Calculated properties

SiC (P6₃mc), brittle cleavage parallel to the (011̄2) crystallographic plane, 4H polytype, a corrugated cut whose sides interlock by 0.10 Å, with C outermost on one side and Si on the other; r2SCAN (remark: may depend on the slab's thickness); maximum atomic moment m_max in the large-separation limit of rigid cleavage 0.89 Bohr magnetons
gaseous CrO2(OH)(OiPr), name: hydroxo(isopropoxo)dioxochromium; G0W0@ωB97X-D3(BJ)//ωB97X-D3(BJ) (remark: not checked against measurements); binding energy of occupied level 19, counted from the highest, with levels of like energy grouped 23.0 eV; binding energy of occupied level 20, counted from the highest, with levels of like energy grouped 25.0 eV; binding energy of occupied level 21, counted from the highest, with levels of like energy grouped 28.8 eV; binding energy of occupied level 22, counted from the highest, with levels of like energy grouped 31.0 eV
monoclinic HfO₂, sulfur–aluminum defect pair (S_O–Al_Hf), charge 0, spin 1/2, on the O site with 3 Hf at a mean 2.08 Å, about C1 symmetry, nucleus: O with 1 Al at 2.09 Å, 2 Hf at 2.10 to 2.11 Å and 1 S at 2.28 Å, 2.28 Å from the atom with the most spin; HSE06 (remark: this charge is never the stable one); ¹⁷O isotropic hyperfine coupling constant -75.9 MHz; ¹⁷O dipolar hyperfine coupling T (A∥ = a_iso + 2T) -56.8 MHz; CQ(¹⁷O) -4.50 MHz; η_EFG 0.33; site spin magnetisation (Voronoi-cell integration) 0.341 electrons; s-orbital spin population in the atom's PAW sphere 0.011 electrons
indium zinc oxide (amorphous, 1 In per 2 Zn), O atom (neighbours Zn at 1.97 Å (which has 4 O), Zn at 2.03 Å (4 O), In at 2.05 Å (4 O), Zn at 2.05 Å (4 O)), quenched sample no. 5, free of defects, convolved with a 1 eV broadening function, energies calibrated on the observed peak of ZnO; LAK with a full core hole on r²SCAN geometries (remark: such values missed their lab check; a learned potential made the glass); O K-edge absorption onset at a cross section of 0.25 Mb 531.39 eV; spectral centroid Ec of the oxygen K-edge absorption in the range 528 to 548 eV 538.37 eV; O K-edge NEXAFS peak position (1st of 3) 534.3 eV; O K-edge absorption peak energy (2nd of 3 peaks) 537.5 eV; energy of the 3rd of 3 peaks in the O K-edge XAS spectrum 539.5 eV
indium zinc oxide (amorphous, 1 In per 3 Zn), Zn atom (with a share of the trapped electrons; neighbours O at 2.01, 2.02 and 2.04 Å; nearest metal Zn at 2.45 Å; 3.51 Å from the defect) at interstitial H (charge -1; as a hydroxyl; nearest metals Zn at 2.5 Å, Zn at 2.6 Å, Zn at 2.7 Å, Zn at 2.7 Å and Zn at 2.8 Å); r²SCAN ΔSCF (remark: not checked against measurements; a learned potential made the glass; it may ionize in a larger cell; metals trap two of the electrons, and in HSE06 such forms are almost never as stable as charge +1; includes a lasting rearrangement of the glass; without the cell's charged background, about 0.2 eV higher per unit of positive charge); Zn 2p BE shift vs. mean Zn BE of the defect-free film 0.19 eV
initially bare rutile GeO2(110), after adsorbing 1.9 HCl per nm², reaction HCl(g) → HCl(surface, split or whole), 1.07 nm² cell; HSE06//r²SCAN+rVV10 (remark: not checked against measurements; sensitive to the slab's thickness); coverage-averaged reaction energy, 0 → this coverage -1.51 eV; mean energy of reaction for raising the coverage from 0.9 per nm² to this value -1.52 eV
zinc-blende SiGe (F-43m), interstitial Zn, an ordered alloy, charge +1, spin 1/2, about Td symmetry, nucleus: Ge with 4 Si at 2.40 to 2.47 Å and 1 Zn at 2.83 Å, 2.83 Å from the atom with the most spin, mean of 6 alike; r²SCAN on HSE06 geometries (remark: the isotropic part lacks core polarization); isotropic ⁷³Ge hyperfine constant -12.8 MHz; ⁷³Ge axial hyperfine parameter b (defined by A∥ = a + 2b) -0.27 MHz
extra hydrogen atom in an interstitial position near the (001) Si/SiO₂ boundary (atomistic model 3), 1.3 Å inside a-SiO₂ from interface 1, Si coordination number 1 (q = +1) and 1 (q = -1); HSE06 (remark: one site in one model; its rebonding leaves an atom further out short of a bond); total spin magnetisation in charge state -1 0.00 Bohr magnetons; shortest bond length of the H atom, to Si, charge state -1 1.488 angstrom; partial charge of the hydrogen atom from intrinsic atomic orbitals, charge state -1 -0.18 e
(0001) surface of β-Si₃N₄ terminated by Cl (6.0 nm⁻²) and NH (6.0 nm⁻²), etch step (*N)2(*NH)SiCl + H2O(g) → (*N)(*NH)SiCl(OH) + *NH (H2O breaking the Si-N back bond (to *N)), simulation cell of 1.50 nm²; HSE06-D3(BJ)//r²SCAN+rVV10 with a ωB97M-V cluster correction (remark: r2SCAN+rVV10 missed its lab check on barriers); E(TS) − E(adsorbed reactants) 2.47 eV; barrier height relative to the separated reactants 2.32 eV; backward barrier 1.75 eV
reaction HfCp(NH)Cl* → HfCp(NH)* + Cl* on Hf/N-terminated HfN(100); rev-vdW-DF2; Hf-Cl bond length in the transition state (breaking bond) 3.42 angstrom; ν‡ (magnitude of the imaginary frequency, fixed slab) 61 cm^-1; net Bader charge on the adsorbate in the activated complex -0.90 e; zero-point energy correction to the forward activation energy -0.02 eV
Ni₃Al (Pm3̄m), sulfur interstitial migration, exposed to S₂ at 1 bar, extrapolated from infinite dilution, ignoring compound formation; RPBE + harmonic transition-state theory on rescaled r²SCAN geometries and vibrations (remark: not checked against measurements; run without spin, though r2SCAN would give the crystal moments); common logarithm of the permeability coefficient in atoms per metre per second at 100 °C -13.7; common logarithm of the permeability coefficient in atoms per metre per second at 400 °C 0.3; common logarithm of the permeability coefficient in atoms per metre per second at 800 °C 6.9
HCl* → Cl* + H* on Si-terminated Mo₃Si(110) with 11.8 O/nm² precoverage, in-plane cell area 1.35 nm²; harmonic transition-state theory on optB88-vdW//rev-vdW-DF2 (remark: the same calculation in rev-vdW-DF2 missed its lab check on clean surfaces' barriers; the layer has a lower arrangement that the search missed; the surface itself rearranges); log10 of the reactive sticking probability at 300 °C, assuming no blocking by the layer -5.0
isolated Zn atom on Cl–Si(111) with one Cl bonded to every outermost Si atom; r²SCAN+rVV10 (remark: this method missed its lab check on barriers; a barrier under about 0.01 eV isn't resolved); activation energy for adatom hopping along the easiest direction 0.009 eV
α-Al2O3 (R-3c), Rh on Al's site, charge +2, spin 1, about C1 symmetry, nucleus: O with 3 Al at 1.90 to 2.08 Å and 1 Rh at 1.95 Å, 1.95 Å from the atom with the most spin; r²SCAN on HSE06 geometries; CQ(¹⁷O) -4.61 MHz; site spin magnetisation (Voronoi-cell integration) 0.057 electrons
fluorine substituting for oxygen in amorphous indium gallium zinc oxide (In:Ga:Zn = 1:3:6), O site, original bond lengths 1.82 Å (Ga), 1.87 Å (Zn), 1.94 Å (Zn); HISS (remark: a learned potential made the glass; not checked against measurements; one site in one model); Fermi level, counted upwards from the conduction band minimum, at which the ion takes two electrons and parts into a neutral O vacancy and a distant ion (charge +1) -0.46 eV
diamond (C), substitutional cadmium, net spin moment: 2 μB for charge 0, 1 μB for charge -1; DD-r²SCAN (remark: such values missed their lab check); PL FWHM (0 K, electron capture, initial charge 0) 0.20 eV; emission linewidth at 0 K for hole capture by the -1 charge state 0.19 eV
MoC (P-6m2), interstitial Os; RPBE on r²SCAN geometries (remark: not checked against measurements; it pushes an atom of Mo off its site); heat of solution of Os from bulk osmium 9.34 eV
Ti at the coincidence interface of Ru(0001) with two sheets of graphene, one solute atom per 0.82 nm², matched at 13:16 surface cells, rotated by 13.9°, graphene strained by -1% and -1%; RPBE+D4 (remark: the same calculation in r2SCAN missed its lab check; an idealized interface, with no sites tried inside the graphene; its dispersion energy is unsure; its electronic state is unsure); Rice-Wang strengthening energy per solute atom (negative if embrittling) with the solute on the graphene fracture surface 5.22 eV
regular Si-Si bond with added 2 H near the interface of SiO2 on relaxed Si0.25Ge0.75(001), distance from interface 2 into the Si₀.₂₅Ge₀.₇₅: 0.7 Å; HSE06 (remark: one site in one model; not checked against measurements); binding energy (positive if bound) relative to 2 separate atoms of interstitial H 8.6 Å into the Si0.25Ge0.75 (Fermi level at the VBM of Si0.25Ge0.75) 2.33 eV; binding energy (positive if bound) relative to 2 separate atoms of interstitial H 8.6 Å into the Si0.25Ge0.75 (Fermi level at mid-gap of Si0.25Ge0.75) 2.90 eV; binding energy (positive if bound) relative to 2 separate atoms of interstitial H 8.6 Å into the Si0.25Ge0.75 (Fermi level at the CBM of Si0.25Ge0.75) 2.06 eV
aqueous conversion of [Y(C6H4O2)(OH)(H2O)5] (dodecahedral, singlet, ligand bound by 2 phenolic O) to [Y(C6H4O2)(OH)(H2O)3] (octahedral, singlet, ligand bound by 2 phenolic O), balanced by liquid water; ligand, in any protonation state: catecholate; r²SCAN-D4/SMD//B3LYP-D4 with no outer waters (remark: not checked against measurements); Gibbs energy change under standard-state conditions at 25 °C 10.1 kJ mol⁻¹
monoclinic ZrO₂, chromium incorporated on the zirconium sublattice, charge 0, spin 1, about C1 symmetry, nucleus: O with 3 Zr at 2.06 to 2.15 Å, 2.8 Å from the atom with the most spin; HSE06; smallest-magnitude principal value of the ¹⁷O hyperfine tensor -1.22 MHz; ¹⁷O A-tensor eigenvalue of intermediate magnitude -1.46 MHz; ¹⁷O HFC principal value Aii (greatest in magnitude) -4.59 MHz; core-polarisation term of the isotropic ¹⁷O HFCC 0.43 MHz
TiSi₂ (Fddd), freestanding (010) thin film (t = 1.24 nm), a the smallest lattice constant and c the largest, thickness 18 atomic layers, Si outermost on each face with the cut 0.72 Å above the next Ti layer, ordered one-sided adsorption of 4.9 N atoms per square nanometer on top, conduction parallel to [101̄] at 300 K; PBEsol on rescaled r²SCAN geometries (remark: not checked against measurements; partly reconstructed from the ideal cut); ballistic conductance per unit width for a Fermi level shift of -0.2 eV 5.97 G₀/nm; ballistic conductance per unit width for a Fermi level shift of -0.1 eV 5.71 G₀/nm; ballistic conductance per unit width for a Fermi level shift of +0.1 eV 5.84 G₀/nm; ballistic conductance per unit width for a Fermi level shift of +0.2 eV 6.16 G₀/nm
F at the grain boundary of a Σ3 (112)[11̄0] symmetric tilt bicrystal of fcc Al, taking the place of aluminum atoms, 5.12 solute atoms per square nanometre; r2SCAN (remark: the solute changed the boundary's structure); smallest distance between an fluorine atom and any aluminum atom 1.83 angstrom; Δδn (normal expansion, relative to clean GB) -0.31 angstrom
indium gallium oxide (amorphous, 3 In per 1 Ga), O atom (bonded to 3 Ga; 3.08 Å from the defect) at an O vacancy (charge 0; the missing O was bonded to 3 In and 1 Ga; nearest metals In at 1.7 Å, In at 2.0 Å, Ga at 2.4 Å, In at 2.7 Å and In at 3.6 Å); r2SCAN (remark: such values missed their lab check; a learned potential made the glass); ¹⁷O QCC (C_Q) 4.91 MHz; quadrupolar asymmetry 0.12
pristine NiSi(010) in the Pnma setting with b as the smallest lattice parameter, surface Ni atom (bonded to 4 Si, and to Ti of the adsorbate; 0.1 Å below the adsorbate-free surface's top heavy atom) beside intact adsorbed Ti(OMe)4, adsorbed at a surface density of 0.89 × 10¹⁴ per cm²; PBEsol ΔSCF on r²SCAN+rVV10 geometries (remark: its lab check passed, but had no case like this; the thin slab distorts; the surface is metastable, as it has a lower form; partly dissociated, with a bond stretched by over 18%; its calibration, in a metal, may not carry over); Ni 2p3/2 core-level binding energy relative to EF (calibrated against one experimental peak) 853.40 eV
Ru thermal ALD on Ru(101̄1) with Ru(Me-amd)2(CO)₂ as the precursor and NH₃ as the co-reactant, doses: 10 Pa for 2 s then 100 Pa for 10 s, with 5 s purges, Me-amd: N,N'-dimethylacetamidinate; a mean-field microkinetic model on r²SCAN+rVV10//rev-vdW-DF2 (worse than guessing on published processes) (remark: this model missed its lab check; the precursor already loosens a ligand as it lands; the model has no sink for the precursor's carbon, so any that stays limits growth; self-limited growth); net Ru loading per cycle at T = 400 °C 2.6 atoms/nm²
amorphous Si₂N₂O with 1.7 × 10¹⁴ NH₂/cm², 3.4 × 10¹⁴ OH/cm² and 3.4 × 10¹⁴ NH/cm², etch step (*N)(*O)2Si(OH) + H2O(g) → (*N)(*O)Si(OH)2 + *OH (H2O breaking the Si-O back bond, with a neighbouring group of the surface as the proton's relay), reacting Si initially has nearest neighbors O at 1.62, 1.63 and 1.63 Å and N at 1.71 Å and loses its bond to the one at 1.63 Å, 1.18 nm² cell; r²SCAN+rVV10 (remark: its edge-sharing tetrahedra may be unusually reactive; one patch of a glass that a learned potential made; one site of one small amorphous model; the surface is metastable, as it has a lower form); d(Si–O) of the new bond in the product 1.65 angstrom; shorter of the two new O-H bond lengths in the product 0.97 angstrom; longer new O-H bond, product-state length 0.97 angstrom
amorphous oxide with a metal composition of In:Ga:Zn = 5:1:6, O atom (bonded to 1 In, 1 Ga and 2 Zn; 3.97 Å from the defect) at interstitial H (charge -1; as a hydroxyl; nearest metals Zn at 2.4 Å, Zn at 2.4 Å, Zn at 2.4 Å, Ga at 2.6 Å and In at 2.7 Å); r2SCAN (remark: not checked against measurements; a learned potential made the glass; it may ionize in a larger cell; metals trap two of the electrons, and in HSE06 such forms are almost never as stable as charge +1; includes a lasting rearrangement of the glass; without the cell's charged background, about 0.2 eV higher per unit of positive charge; with the core hole its sign may differ); initial-state contribution to the O 1s binding energy shift from the average over O atoms in the defect-free film 0.28 eV; O 1s BE shift (initial state only, same atom, defective minus pristine) -0.17 eV
Au_i in amorphous HfSiO₄, charge state +1, EF at midgap, averaged over the lowest-energy site of each cell; DD-PBE0 on r²SCAN geometries (remark: not checked against measurements; a learned potential made the glass); E_sol vs. isolated Au atom -1.49 eV
F-terminated m-HfO₂(1̄11) (18.3 F nm⁻²), reaction Hf* + 4 F* + 3 Htfac(g) → Hf vacancy + HfF(tfac)3(g) + 3 HF(g) (tfac = trifluoroacetylacetonate) at a top Hf atom (originally bonded to 6 F; already out on the surface, 6.3 Å from its lattice site), on a reconstructed surface, cell area 1.31 nm²; rev-vdW-DF2//r²SCAN+rVV10 (remark: r2SCAN+rVV10 missed its lab check on which materials etch; the surface has many rebuilt forms, and lower ones may exist; the surface is metastable, as it has a lower form); overall reaction energy, normalized per atom removed 1.88 eV
breakdown of the cyclopentadienyl complex Al(N(CH₃)₂)2(Cp) into Al(N(CH₃)₂)(Cp) and N(CH₃)₂ (all adsorbed) on the aluminum/rhodium-terminated (110) face of RhAl; rev-vdW-DF2 (remark: this method missed its lab check; an adsorbate's ring lies on the surface, and has nearly left its metal); reaction barrier measured from the adsorbed reactant 0.86 eV
the gas-phase protolysis WO2Cl2 + CH3CH2OH → WO2(CH3CH2O)Cl + HCl; CCSD(T)//ωB97X-D3(BJ) (remark: the same calculation in ωB97M-V missed its lab check on activation energies; its basis overbinds saddles with such heavy atoms, so the barrier is probably too low); enthalpy of activation at 298 K (singlet pathway, from separated reactants) 9.0 kJ mol⁻¹